Computed values

Q: What does r2SCANh give for orthorhombic ordered Zn0.5Cd0.5CuF4 (No. 67) (remark: doubtful: it includes the strain energy of another functional's geometry)?
A: The energy difference ΔE with respect to the I422 ordered configuration is -2.085 meV/atom.